## amorphous InGaZnO4 of low density (5.24 g/cm³), Zn atom (bonded to 5 O; 3.84 Å from the defect) at an O vacancy (charge +2; the missing O was bonded to 2 In, 1 Ga and 1 Zn; nearest metals Zn at 1.9 Å, Ga at 2.0 Å, In at 2.3 Å, In at 3.1 Å and In at 3.6 Å)
LAK on r2SCAN geometries results
remark: such values missed their lab check; a learned potential made the glass; includes a lasting rearrangement of the glass
⁶⁷Zn quadrupole coupling constant (C_Q): 8.3 MHz

## amorphous In-Zn oxide (In:Zn = 1:3), Zn atom (bonded to 4 O; 2.62 Å from the defect) at interstitial H (charge +1; as a hydroxyl; nearest metals Zn at 2.5 Å, Zn at 2.5 Å, Zn at 2.6 Å, Zn at 2.6 Å and Zn at 2.6 Å)
r2SCAN meta-GGA results
remark: such values missed their lab check; a learned potential made the glass; includes a lasting rearrangement of the glass
⁶⁷Zn quadrupole coupling constant (C_Q): 14.9 MHz
quadrupolar asymmetry: 0.14

## non-crystalline Ga-Zn oxide of metal composition Ga:Zn = 1:2, Zn atom (bonded to 4 O; 3.39 Å from the defect) at an O vacancy (charge 0; the missing O was bonded to 2 Ga and 1 Zn; nearest metals Ga at 1.6 Å, Ga at 1.6 Å, Zn at 2.9 Å, Zn at 3.4 Å and Zn at 3.4 Å)
HSE06 on r2SCAN geometries results
remark: such values missed their lab check; a learned potential made the glass; includes a lasting rearrangement of the glass
⁶⁷Zn quadrupole coupling constant (C_Q): 17.5 MHz

## amorphous 4:2:3 indium-gallium-zinc oxide, Zn atom (bonded to 4 O; 2.51 Å from the defect) at interstitial H (charge +1; as a hydroxyl; nearest metals Zn at 2.5 Å, Zn at 2.7 Å, Zn at 2.8 Å, In at 2.9 Å and Ga at 3.6 Å)
r2SCAN meta-GGA results
remark: such values missed their lab check; a learned potential made the glass
⁶⁷Zn quadrupole coupling constant (C_Q): 25.7 MHz
quadrupolar asymmetry: 0.50

## amorphous In-Ga-Zn oxide (In:Ga:Zn = 3:1:2), Zn atom (bonded to 4 O at 1.87 to 2.02 Å), defect-free, quenched sample 2
r2SCAN with semicore states results
remark: such values missed their lab check; a learned potential made the glass
⁶⁷Zn quadrupole coupling constant (C_Q): -30.5 MHz

## amorphous 1:3:6 indium-gallium-zinc oxide, Zn atom (bonded to 4 O; to 5 O without the defect; 2.55 Å from the defect) at an O vacancy (charge +2; the missing O was bonded to 2 Ga and 2 Zn; nearest metals Zn at 2.4 Å, Ga at 2.4 Å, Zn at 2.5 Å, Ga at 3.0 Å and Zn at 3.1 Å)
LAK on r2SCAN geometries results
remark: such values missed their lab check; a learned potential made the glass
⁶⁷Zn quadrupole coupling constant (C_Q): 43.6 MHz

## non-crystalline In-Zn oxide of metal composition In:Zn = 1:2, Zn atom (neighbours O at 1.92, 1.98 and 2.02 Å; H at 1.60 Å; nearest metal In at 2.85 Å; 1.6 Å from the defect) at interstitial H (charge -1; as H on metal; nearest metals Zn at 1.6 Å, In at 2.3 Å, In at 2.5 Å, Zn at 2.8 Å and In at 3.1 Å)
HSE06 on r2SCAN geometries results
remark: such values missed their lab check; a learned potential made the glass; the structure isn't a minimum in HSE06; usually not the lowest form at this charge; includes a lasting rearrangement of the glass
⁶⁷Zn quadrupole coupling constant (C_Q): -18.5 MHz
quadrupolar asymmetry: 0.46

## amorphous In-Ga-Zn oxide (In:Ga:Zn = 1:1:4), Zn atom (bonded to 4 O at 1.94 to 2.14 Å), defect-free, quenched sample 2
LAK on r2SCAN geometries results
remark: such values missed their lab check; a learned potential made the glass
⁶⁷Zn quadrupole coupling constant (C_Q): 34.1 MHz

## amorphous 5:1:3 indium-gallium-zinc oxide, Zn atom (neighbours O at 1.98, 1.99 and 1.99 Å; H at 1.63 Å; nearest metal Zn at 2.86 Å; 1.63 Å from the defect) at interstitial H (charge -1; as H on metal; nearest metals Zn at 1.6 Å, Zn at 1.7 Å, Zn at 2.9 Å, In at 2.9 Å and Ga at 3.0 Å)
LAK on r2SCAN geometries results
remark: such values missed their lab check; a learned potential made the glass; usually not the lowest form at this charge
⁶⁷Zn quadrupole coupling constant (C_Q): -8.5 MHz
quadrupolar asymmetry: 0.27

## amorphous 5:1:6 indium-gallium-zinc oxide, Zn atom (bonded to 3 O; to 4 O without the defect; 1.53 Å from the defect) at an O vacancy (charge 0; the missing O was bonded to 1 In, 1 Ga and 1 Zn; nearest metals Zn at 1.5 Å, Ga at 1.7 Å, In at 2.7 Å, Zn at 3.2 Å and Zn at 3.4 Å)
r2SCAN meta-GGA results
remark: such values missed their lab check; a learned potential made the glass; it may ionize in a larger cell
⁶⁷Zn quadrupole coupling constant (C_Q): 19.6 MHz
quadrupolar asymmetry: 0.28